Calculated properties

Q: What does DD-RSH-CAM give for Y on As's site in As2Se3 in C2/m (on the 4i site with 6 Se neighbours at a mean 2.68 Å) (remark: this charge state isn't settled)?
A: The d_min(Y–Se), q = 0 is 2.80 Å, the displacement of Y from the lattice site in charge state 0 is 0.18 Å, the d_min(Y–Se), q = -2 is 2.78 Å and the displacement of Y from the lattice site in charge state -2 is 0.24 Å.

Task: estimate the DFT-HSE06 result for substrate-free 1L-InSe with one adsorbed Y atom (remark: the same atoms are lower as another defect; such sites, shapes and spins missed their lab check).
Answer: shortest Y–Se bond length, charge state -1 2.73 Å, z(Y) − z(outer atomic plane), charge state q = -1 1.09 Å and Bader (QTAIM) charge of the Y atom, q = -1 1.76 e